First-principles data

[HSE06 on r2SCAN geometries] amorphous In-Zn oxide (In:Zn = 1:3), O atom (bonded to 2 In and 2 Zn; 3.84 Å from the defect) at an O vacancy (charge 0; the missing O was bonded to 3 In and 1 Zn; nearest metals In at 1.8 Å, In at 2.0 Å, Zn at 2.5 Å, In at 2.7 Å and In at 3.5 Å) (remark: such values missed their lab check; a learned potential made the glass; it may ionize in a larger cell): quadrupole coupling C_Q of ¹⁷O = 1.83 MHz
[r²SCAN] amorphous indium-gallium oxide (2:1 In:Ga), O atom (of a hydroxyl; neighbours In at 2.12 Å (which has 6 O), In at 2.17 Å (6 O), In at 2.34 Å (6 O); H at 0.998 Å; 1.0 Å from the defect) at interstitial H (charge +1; as a hydroxyl; nearest metals In at 2.4 Å, In at 2.4 Å, In at 2.7 Å, Ga at 2.7 Å and Ga at 2.9 Å) (remark: such values missed their lab check; a learned potential made the glass): quadrupole coupling C_Q of ¹⁷O = -4.17 MHz, field-gradient asymmetry η = 0.50
[LAK on r2SCAN geometries] amorphous gallium-zinc oxide (1:1 Ga:Zn), O atom (bonded to 3 Ga; 3.76 Å from the defect) at an O vacancy holding one H (charge +1; as H on metal; the missing O was bonded to 1 Ga and 2 Zn; nearest metals Zn at 2.0 Å, Ga at 2.1 Å, Zn at 2.3 Å, Ga at 2.9 Å and Ga at 3.2 Å) (remark: such values missed their lab check; a learned potential made the glass; the sign means little, as η is near 1): quadrupole coupling C_Q of ¹⁷O = -3.95 MHz
[HSE06 on r2SCAN geometries] amorphous multicomponent oxide with In, Ga and Zn cations in a mole ratio of 1:1:2, O atom (bonded to 1 Ga and 2 Zn; to 1 In, 1 Ga and 2 Zn without the defect; 2.68 Å from the defect) at an O vacancy holding one H (charge +1; as H on metal; the missing O was bonded to 1 In and 2 Zn; nearest metals Zn at 1.9 Å, Zn at 1.9 Å, In at 2.8 Å, Ga at 3.2 Å and Ga at 3.4 Å) (remark: such values missed their lab check; a learned potential made the glass): quadrupole coupling C_Q of ¹⁷O = 3.81 MHz
[LAK on r2SCAN geometries] amorphous gallium-zinc oxide (1:2 Ga:Zn), O atom (bonded to 4 Zn; 3.09 Å from the defect) at an O vacancy holding one H (charge -1; as H on metal; the missing O was bonded to 1 Ga and 2 Zn; nearest metals Zn at 1.4 Å, Ga at 1.6 Å, Zn at 2.3 Å, Zn at 3.2 Å and Zn at 3.3 Å) (remark: such values missed their lab check; a learned potential made the glass; metals trap two of the electrons, and in HSE06 such forms are almost never as stable as charge +1): quadrupole coupling C_Q of ¹⁷O = 2.71 MHz
[r²SCAN] amorphous multicomponent oxide with In, Ga and Zn cations in a mole ratio of 3:1:1, O atom (bonded to 2 In and 1 Zn; 2.91 Å from the defect) at an O vacancy (charge 0; the missing O was bonded to 3 In; nearest metals In at 1.7 Å, In at 1.9 Å, In at 2.0 Å, In at 3.6 Å and Zn at 3.7 Å) (remark: such values missed their lab check; a learned potential made the glass): quadrupole coupling C_Q of ¹⁷O = -4.99 MHz, field-gradient asymmetry η = 0.89
[LAK on r2SCAN geometries] amorphous Ga2O3, O atom (bonded to 3 Ga; 2.79 Å from the defect) (the lower in coupling of 2 such) at an O vacancy holding one H (charge +1; as H on metal; the missing O was bonded to 3 Ga; nearest metals Ga at 1.9 Å, Ga at 2.2 Å, Ga at 2.2 Å, Ga at 3.2 Å and Ga at 3.4 Å) (remark: such values missed their lab check; a learned potential made the glass): quadrupole coupling C_Q of ¹⁷O = 4.36 MHz
[LAK on r2SCAN geometries] amorphous InGaZnO4 of low density (5.53 g/cm³), O atom (bonded to 1 Ga and 3 Zn; 3.49 Å from the defect) at interstitial H (charge +1; as a hydroxyl; nearest metals Zn at 2.4 Å, Ga at 2.7 Å, Zn at 2.8 Å, Ga at 2.8 Å and Zn at 2.9 Å) (remark: such values missed their lab check; a learned potential made the glass): quadrupole coupling C_Q of ¹⁷O = 2.66 MHz